DFT results

| compound | case | theory | result |
|---|---|---|---|
| transition state of the gas-phase abstraction Rh(EtCp)(cod) + H → Rh(cyclo[C(CHCH3)CHCHCHCH])(cod) + H2 | doublet path; cod: 1,5-cyclooctadiene | ωB97X-D3(BJ) | imaginary frequency ν‡ (absolute value) 1367 cm^-1; sum of Hirshfeld charges on the atoms of the first reactant 0.04 e; net unpaired spin population on the atoms from the first reactant 0.50 |
| transition state of the gas-phase ligand exchange Rh(acac)(cod) + Al(CH3)2Cl → Rh(cod)Cl + Al(acac)(CH3)2 | singlet path, step 1 of 2; acac: acetylacetonate, cod: 1,5-cyclooctadiene | ωB97X-D3(BJ) | imaginary frequency ν‡ (absolute value) 42 cm^-1; length of the additional Rh-C bond between the two reactants 2.47 Å; Rh-C Mayer bond order (extra bond between the reactants) 0.25; length of the additional Rh-H bond between the two reactants 1.99 Å; Rh-H Mayer bond order (extra bond between the reactants) 0.14; sum of Hirshfeld charges on the atoms of the first reactant 0.30 e |